At the r2SCAN meta-GGA level, FePd6Ir in P4/mmm, No. 123 (remark: doubtful) shows a calculated bandgap energy of 0.00 eV. At the r2SCAN+D3(BJ) level, TiZrPtS6 in P3m1, No. 156 (external pressure of 3 GPa) shows a cell parameter a of 3.511 angstrom, a c-axis length of 15.93 angstrom, a mass density of 5.141 g/cm³, a mean nearest-neighbour (NN) spacing of 2.443 angstrom, a minimum first-shell distance around Ti of 2.433 angstrom and a longest Ti bond length in the first coordination shell of 2.437 angstrom. According to DFT-LDA, Ni2Se in Cmcm, No. 63 has a density of states within about 0.2 eV of the Fermi energy of 1.130 states/eV per atom. According to DFT (PBEsol), YSc2S3 in P-3m1, No. 164 has a wavenumber of the lowest-lying optical phonon at the Brillouin zone centre (negative if imaginary) of 135.9 cm-1.